First-principles data

compound & system & theory & remark & result \\
\hline
4H-silicon carbide & defect pair of Si-site Mg and Si-site Mg (Mg_Si–Mg_Si), 4H polytype, charge +1, spin 5/2, on the hexagonal site of Si and the quasi-cubic site of Si, about Cs symmetry, nucleus: C with 3 Si at 1.86 Å and 1 Mg at 2.13 Å, 3.48 Å from the atom with the most spin, mean of 2 alike & r2SCAN on HSE06 geometries & in a test radical the isotropic part was over 25% off the all-electron value & A_iso(¹³C) 14.0 MHz; axial component b of the carbon-13 hyperfine tensor (A∥ = a + 2b) 8.96 MHz \\
diamond (carbon) & substitutional Au atom (Au_C), charge -1, spin 1, about C3v symmetry, nucleus: C with 4 C at 1.51 to 1.55 Å, 3.99 Å from the atom with the most spin, mean of 3 alike & HSE06 hybrid DFT & - & A_iso(¹³C) 11.0 MHz; axial component b of the carbon-13 hyperfine tensor (A∥ = a + 2b) 1.20 MHz; atomic spin population (Voronoi partitioning) 0.019 electrons; spin-up minus spin-down s occupation in the atom's PAW sphere 0.003 electrons; p-orbital spin population in the atom's PAW sphere 0.011 electrons \\